We ran r²SCAN on Nd2Co12P7 (space group P-6) and found that its mean Bader charge (Nd) is 1.53 e, its mean Bader charge (Co) is 0.15 e and its mean Bader charge (P) is -0.69 e.

When Mg2Ni2AuZn5 (space group P4/mbm) is calculated with r²SCAN, the mean Bader charge (Mg) is 1.58 e, the mean Bader charge (Ni) is -0.90 e, the mean Bader charge (Au) is -0.94 e and the mean Bader charge (Zn) is -0.08 e.

We ran r2SCAN+U on HfTiMoO6 (space group P42nm) and found that its mean Bader charge (Hf) is 2.74 e, its mean Bader charge (Ti) is 2.43 e, its mean Bader charge (Mo) is 2.41 e and its mean Bader charge (O) is -1.26 e.

When CoRhGa2 (space group P4/mmm) is calculated with r²SCAN, the mean Bader charge (Co) is -0.28 e, the mean Bader charge (Rh) is -0.70 e and the mean Bader charge (Ga) is 0.49 e.

We ran r²SCAN on CaYIn2 (space group Fm-3m) and found that its mean Bader charge (Ca) is 1.30 e, its mean Bader charge (Y) is 1.45 e and its mean Bader charge (In) is -1.38 e.

We ran r²SCAN on Ba2Cu4BiSb3 (space group P-4m2) and found that its mean Bader charge (Ba) is 1.28 e, its mean Bader charge (Cu) is -0.10 e, its mean Bader charge (Bi) is -0.23 e and its mean Bader charge (Sb) is -0.64 e.

We ran r2SCAN+rVV10 on CoFeSe4 (space group P2/m) and found that its mean Bader charge (Co) is 0.56 e, its mean Bader charge (Fe) is 0.87 e and its mean Bader charge (Se) is -0.36 e.

When post-perovskite sodium nickel trifluoride is calculated with r2SCAN+U, the mean Bader charge (Na) is 0.91 e, the mean Bader charge (Ni) is 1.48 e and the mean Bader charge (F) is -0.79 e.

We ran r²SCAN on Sc3RhPdGa3Ge (space group P-6) and found that its mean Bader charge (Sc) is 1.59 e, its mean Bader charge (Rh) is -1.40 e, its mean Bader charge (Pd) is -1.64 e, its mean Bader charge (Ga) is -0.06 e and its mean Bader charge (Ge) is -1.54 e.

We ran r²SCAN on Zr4NiCu (space group Cmmm) and found that its mean Bader charge (Ni) is -1.42 e and its mean Bader charge (Cu) is -1.22 e.

We ran r²SCAN on SrNi2Al5 (space group Immm) and found that its mean Bader charge (Sr) is 1.33 e, its mean Bader charge (Ni) is -3.54 e and its mean Bader charge (Al) is 1.15 e.

We ran r2SCAN+rVV10 on Ba3Sb2O (space group Pbam) and found that its mean Bader charge (Ba) is 1.34 e, its mean Bader charge (Sb) is -1.29 e and its mean Bader charge (O) is -1.45 e.